First-principles data

Calculations on Sc4Co2Pt in #166 with DFT-r2SCAN yield a main component Vzz of the EFG tensor at Co of -0.46 ×10²¹ V/m², an EFG asymmetry (Co) of 0.02, an absolute value of the nuclear quadrupole coupling constant of cobalt of 4.64 MHz and a highest-frequency Co NQR line of 0.994 MHz.